DFT results

With hybrid DFT (HSE06), we obtain for Zr on Hf's site next to Zr on Hf's site in HfO2 (Pca21) (charge -1, spin 1/2, about C1 symmetry, nucleus: O with 2 Hf at 2.01 to 2.08 Å and 1 Zr at 2.19 Å, 3.58 Å from the atom with the most spin) (remark: the electron may be partly the host's own) a ¹⁷O principal hyperfine coupling constant (smallest in magnitude) of -12.0 MHz, a principal component of A(¹⁷O) with the second-largest magnitude of -12.0 MHz, an oxygen-17 hyperfine interaction tensor eigenvalue farthest from zero of -25.2 MHz and a core-polarization contribution to the ¹⁷O isotropic hyperfine coupling constant of 2.97 MHz.

With hybrid DFT (HSE06), we obtain for Al-site C complexed with Al-site Y in alpha-Al2O3 (R-3c) (charge 0, spin 1/2, about C1 symmetry, nucleus: O with 1 C at 1.39 Å and 3 Al at 1.99 to 2.20 Å, 1.39 Å from the atom with the most spin) a ¹⁷O principal hyperfine coupling constant (smallest in magnitude) of -1.03 MHz, a principal component of A(¹⁷O) with the second-largest magnitude of -3.71 MHz, an oxygen-17 hyperfine interaction tensor eigenvalue farthest from zero of -43.9 MHz and a core-polarization contribution to the ¹⁷O isotropic hyperfine coupling constant of 8.42 MHz.